DFT results

compound, space group, case, theory, γ_surf [J/m²]
MnFe2, P-3m1, "(10-10) surface, 10.2 Å film", GGA-PBEsol, 3.2